Calculated properties

Formula, Space group, System, Theory, Remark, Result
reaction Rh(EtCp)(chd)* + O* → Rh(cyclo[C(CHCH3)CHCHCHCH])(chd)* + OH* on Rh(211) precovered with 7.9 O per nm², -, "1.78 nm² cell, chd: 1,3-cyclohexadiene", RPBE//rev-vdW-DF2, "the layer rearranges into a higher form than its reference, and a lower one may exist; an adsorbate's ring lies on the surface, and has nearly left its metal", activation energy Ea (reference: reactants adsorbed separately) 1.00 eV
gas-phase Rh(C2H4)2(acac) + GeH4 oxidative addition yielding RhH(C2H4)2(GeH3)(acac), -, acac: acetylacetonate, ωB97M-V//ωB97X-D3(BJ), "this method missed its lab check on transition metals' reaction enthalpies; a species has a lower, rearranged form", ΔH of reaction at 298 K -1.5 kJ mol⁻¹; Gibbs free energy of the products relative to the reactants at 100 °C and 1 bar 48.3 kJ mol⁻¹; Gibbs free energy of the products relative to the reactants at 200 °C and 1 bar 61.9 kJ mol⁻¹; Gibbs free energy of the products relative to the reactants at 300 °C and 1 bar 75.2 kJ mol⁻¹; Gibbs free energy of the products relative to the reactants at 400 °C and 1 bar 88.4 kJ mol⁻¹
corundum (Al2O3), -, "Ca_Al–Zn_Al center, charge -1, spin 1/2, about C1 symmetry, nucleus: Al with 6 O at 1.85 to 1.96 Å, 1.91 Å from the atom with the most spin", HSE06, the isotropic part lacks core polarization, smallest-magnitude principal value of the ²⁷Al hyperfine tensor -6.24 MHz; principal ²⁷Al hyperfine coupling of second-largest magnitude -12.3 MHz; largest-magnitude principal value of the ²⁷Al hyperfine tensor -12.3 MHz
a-InZnO (In:Zn = 1:3), -, "H atom (neighbours Zn at 1.55 Å (which has 3 O), Zn at 1.74 Å (3 O); nearest O at 2.37 and 2.41 Å) at an O vacancy with one H 3.5 Å away (charge -1; as H on metal; the missing O was bonded to 1 In and 3 Zn; the metals nearest to the vacant site are Zn at 1.5 Å, Zn at 2.0 Å, Zn at 2.1 Å, In at 2.1 Å and In at 3.5 Å)", r2SCAN, "such values missed their lab check, which had only other elements; a learned potential made the glass; it may ionize in a larger cell; metals trap two of the electrons, and in HSE06 such forms are almost never as stable as charge +1", C_Q(²H) 0.066 MHz; asymmetry ηQ of the quadrupole coupling tensor 0.47
hexagonal Ti3SiC2, "P63/mmc, hexagonal", "O trapped at a vacancy of C, O next to 6 Ti, including the vacancy's formation, O taken from O2 gas, removed C referred to the pure element", r2SCAN+rVV10 on rescaled r2SCAN geometries, not checked against measurements, dissolution energy neglecting zero-point vibrations -3.61 eV; ΔE_sol (with r2SCAN ZPE correction) -3.58 eV
reaction IrCp(CO)2* → Ir(CO)2* + (Cp)* on Ir(111) precovered with 1.9 (Cp) per nm², -, 1.61 nm² cell, r2SCAN+rVV10//rev-vdW-DF2, the same calculation in rev-vdW-DF2 missed its lab check on clean surfaces' barriers; the layer has a lower arrangement that the search missed, "Ea,app (from the gas-phase reactant) -2.96 eV; ETS(covered) − ETS(clean), both relative to the gas phase 0.72 eV"
zircon (ZrSiO4), -, "La_Zr–H_i center, charge +1, spin 1/2, about C1 symmetry, nucleus: Zr with 8 O at 2.06 to 2.30 Å, 2.22 Å from the atom with the most spin", PBEsol on HSE06 geometries, this charge is never the stable one, e²qQ/h (⁹¹Zr) -21.6 MHz; net spin within the atom's Voronoi cell -0.008 electrons
stibnite Sb2S3, "Pnma, orthorhombic", Ag_i, r2SCAN+rVV10 with HSE06 band edges, a lower state may be missing; a further charge may be stable, most positive stable charge 3 e; q_min (lowest stable charge state) -1 e
amorphous In-Ga-Zn oxide (In:Ga:Zn = 1:3:6), -, "O atom (bonded to 2 Ga and 1 Zn; 2.92 Å from the defect) at an O vacancy (charge 0; the missing O was bonded to 4 Zn; nearest metals Zn at 1.6 Å, Zn at 1.8 Å, Zn at 1.8 Å, Zn at 2.9 Å and Zn at 3.1 Å)", r2SCAN, such values missed their lab check; a learned potential made the glass, nuclear quadrupole coupling constant C_Q of ¹⁷O 5.41 MHz; asymmetry ηQ of the quadrupole coupling tensor 0.50
cubic Al8SbAs7, "F-43m, cubic", "C_i, an ordered alloy", DD-RSH-CAM, a lower state may be missing; a charge may not be stable; this method missed its lab check, charge-state transition level (0/−) referenced to the VBM 1.43 eV; charge-state transition level (0/−) under the CBM 0.36 eV
bilayer of GaSe-type Ga2SSe (Se-Ga-Ga-S from the bottom) on HfS2 sliding from AbC AbbA to AbC BccB stacking, -, "sites lettered from the bottom, anions in capitals, strained to a common lattice", rev-vdW-DF2, not checked against measurements, a 3.654 Å; change in the electrostatic potential step (top vacuum minus bottom vacuum) -18.9 mV; switchable P_2D (half the absolute change in vertical dipole per area) 0.084 pC/m
interstitial Ga near the interface of a-SiO2 on a-InGaZnO4 (interface model 2), -, "0.5 Å into the amorphous InGaZnO4 from interface 2, bonded to 5 O at charge +3, bonded to 1 In + 3 O at charge +1, Fermi level at the VBM of amorphous InGaZnO4, against α-Ga", r2SCAN, one site in one model; includes a wider rearrangement of the stack; not converged with the cell's size; not checked against measurements, E_f (q = +1) -1.66 eV
amorphous In-Ga-Zn oxide (In:Ga:Zn = 4:1:1), -, "O atom (bonded to 4 In; 3.61 Å from the defect) at an O vacancy holding one H (charge -1; as H on metal; the missing O was bonded to 4 In; nearest metals In at 1.6 Å, In at 2.0 Å, In at 2.3 Å, In at 2.7 Å and In at 3.8 Å)", r2SCAN, "not checked against measurements; a learned potential made the glass; it may ionize in a larger cell; metals trap two of the electrons, and in HSE06 such forms are almost never as stable as charge +1; without the cell's charged background, about 0.2 eV higher per unit of positive charge; with the core hole its sign may differ", initial-state ΔBE(O 1s) vs. the O mean in the defect-free film 0.03 eV; initial-state ΔBE(O 1s) vs. the same atom without the defect -0.18 eV
initially bare wurtzite ZnO(10-10) after replacing 1.5 O per nm² by 2 Br apiece, -, 1.34 nm² cell, HSE06//r2SCAN+rVV10, "a rebuilt layer, which a real surface needn't reach", "vacuum level offset between the modified and unmodified surfaces (modified minus unmodified), referenced to the bulk-like region of the slab 0.10 eV"
monoclinic ZrO2, -, "Nb_Zr–Y_Zr center, charge -1, spin 1/2, about C1 symmetry, nucleus: Zr with 7 O at 2.05 to 2.28 Å, 3.42 Å from the atom with the most spin", DD-PBE0 on HSE06 geometries, hardly checked against measurements for such a metal; the isotropic part lacks core polarization, axial hyperfine parameter b of ⁹¹Zr (defined by A∥ = a + 2b) -0.52 MHz
"hydroxylated, reconstructed tetragonal SrTiO3(001) with a SrO termination, twofold Sr-bridging OH and lattice OH, after adsorbing 6.6 HF per nm²", -, 1.21 nm² cell, rev-vdW-DF2//r2SCAN+rVV10, "a rebuilt layer, which a real surface needn't reach", "vacuum level offset between the modified and unmodified surfaces (modified minus unmodified), referenced to the bulk-like region of the slab 1.31 eV"
a-In-Hf-O (In:Hf = 5:1) containing an H_i defect, -, 155-atom sample no. 1, HSE06, "a learned potential made the glass; the activation energy is too high, to judge by measurements on In-Ga-Zn oxides", "effective long-range hopping barrier with the deepest site as energy zero, charge +1 1.44 eV"
diamond (C), -, "Rh_C, net spin 0 μB at charge +1 and 1 μB at charge 0", HISS, this method missed its lab check, charge-state transition level (+/0) referenced to the VBM 3.16 eV; charge-state transition level (+/0) under the CBM 2.86 eV
Ir atom inserted into amorphous MgSiO3, -, "charge +1, Fermi level at mid-gap, mean over cells' lowest sites", r2SCAN+rVV10 on r2SCAN geometries, not checked against measurements; a learned potential made the glass; the glass settled further in some cells, solution energy with bulk iridium as the reference state 4.12 eV; solution energy relative to an isolated Ir atom -3.45 eV
vacuum-separated HfO2 (210) slab containing 3 cation planes and constructed from the antipolar orthorhombic structure (space group Pbca), -, "indexed on a 10.0 × 5.2 × 5.0 Å cell, bare", one-shot HSE06 on r2SCAN+rVV10 orbitals and geometries, not checked against measurements; it may have no barrier to the lower form; only metastable; the k-mesh can miss a band edge, electron affinity referenced to the higher of the slab's two vacuum levels 1.98 eV
bare W(211), -, "recoil ejection of W from the surface, kick along the outward normal to the W atom, which has 8 W-W bonds to the surface and is outermost, 0.98 nm² cell at 0 K, one trajectory after a recoil of 10.59 eV", r2SCAN molecular dynamics, -, force on W at 16.35 fs (positive back toward the surface) 4.86 eV/Å; force on W at 35.12 fs (positive back toward the surface) 4.35 eV/Å; force on W at 53.43 fs (positive back toward the surface) 3.32 eV/Å; force on W at 79.5 fs (positive back toward the surface) 2.58 eV/Å; force on W at 111.63 fs (positive back toward the surface) 1.84 eV/Å; force on W at 147.63 fs (positive back toward the surface) 1.26 eV/Å
cubic TaC, "Fm-3m, cubic", "free-standing 0.43 nm diameter [111] nanowire, 10 atoms per repeat, as Ta5C5", RPBE on rescaled r2SCAN geometries, "this method missed its lab check on elements' work functions; partly reconstructed from the ideal cut; run without spin, though it may be magnetic", work function Φ 4.08 eV
a bilayer of boron phosphide on MoSSe (S-Mo-Se from the bottom) sliding from AbA Bc to AbA Ca stacking, -, "sites lettered from the bottom, anions in capitals, strained to a common lattice", rev-vdW-DF2, "not checked against measurements; only one of the two stackings is stable, so it can't switch", change in the electrostatic potential step (top vacuum minus bottom vacuum) 21.2 mV; switchable P_2D (half the absolute change in vertical dipole per area) 0.094 pC/m
alpha-quartz SiO2, -, "B_Si–Cu_i center, net spin 0 μB at charge 0 and 1 μB at charge -1", HISS + one-dimensional multiphonon theory with HSE06 coupling, "one charge is never the lowest (negative U); from an extrapolated curve; such values missed their lab check badly, and real capture can be far faster", "direct NMP electron capture cross section, 300 K, charge state 0 2.7e-18 cm²"
Br migration from adsorbed ZrBr4 to adsorbed Al(N(CH3)2)2 to give Al(N(CH3)2)2Br* + ZrBr3* on Al-terminated D023-ZrAl3(110), -, -, rev-vdW-DF2, this method puts whole depositions too far uphill, "reaction energy E_rxn, non-interacting separate adsorbates 0.32 eV"
cubic Y2O3, -, "Ge_Y, charge 0, spin 1/2, on the Y site with 6 O at a mean 2.28 Å, about C3 symmetry", HSE06, this charge is never the stable one, summed spin population Σρ(Ge) 0.47 electrons; summed spin population Σρ(O) 0.49 electrons; summed spin population Σρ(Y) 0.04 electrons
bare ZrN(100) surface, -, "ordered monolayer of the thiol C10H5F17S (R-SH → RS* + ½ H2, R = 1H,1H,2H,2H-perfluorodecyl), 3.18 molecules per nm², 2 per cell", optB88-vdW on rev-vdW-DF2 geometries, not checked against measurements; noisy by about 0.05 eV, work function of the surface without the monolayer 2.71 eV
Rh atom inserted into amorphous TeO2, -, Fermi level at mid-gap, PBEsol on r2SCAN geometries, not checked against measurements; a learned potential made the glass; no lower charge was tried, most stable charge state -1 e
reaction Ru(PhEt)(chd)* → Ru(PhEt)* + chd* on Ru(10-15) precovered with 1.2 PhEt per nm², -, "1.69 nm² cell, PhEt: ethylbenzene, chd: 1,3-cyclohexadiene", rev-vdW-DF2, "this method missed its lab check on clean surfaces' barriers; close to its periodic image, so may depend on the cell's size", "Ea,app (from the gas-phase reactant) -4.84 eV; ETS(covered) − ETS(clean), both relative to the gas phase 0.17 eV"
bare RuO2(110) surface, -, "etch step *Ru + *OH + HF(g) → *Ru-F + H2O(g) (HF turning OH into H2O; once the site has reacted with 1 HF), 1.18 nm² cell", r2SCAN+rVV10, not checked against measurements; r2SCAN+rVV10's magnetism here may be an artefact, "adsorption energy of the reactant in the initial state, negative when bound -1.14 eV; energy of the separated products relative to the separated reactants 1.28 eV; E_rxn at the best site found, isolated reactants to isolated products 0.20 eV; reaction energy to the adsorbed products, referenced to the separated reactants, excluding desorption -1.13 eV"
"aqueous conversion of [Sb(C2H4NO2)2(OH)(H2O)] (distorted pentagonal pyramidal, singlet, ligand bound by 2 amine N and 2 carboxyl O) to [Sb(C2H4NO2)2(OH)] (square pyramidal, singlet, ligand bound by 2 amine N and 2 carboxyl O)", -, "balanced by liquid water; ligand, in any protonation state: glycinate", ωB97M-V/SMD//B3LYP-D4 with no outer waters, not checked against measurements, standard Gibbs free energy change at 25 °C -7.5 kJ mol⁻¹
cubic Si, "Fd-3m, cubic", "Re on Si's site at the perfect screw dislocation, Burgers vector 1/2⟨110⟩, line along ⟨110⟩, core structure: glide set, reconstructed with a double period, one defect per 15.4 Å of line", HSE06 on r2SCAN geometries, the same calculation in r2SCAN missed its lab check, "defect–dislocation binding energy for q = -1, positive for attraction 1.11 eV; defect–dislocation binding energy for q = 0, positive for attraction 1.08 eV"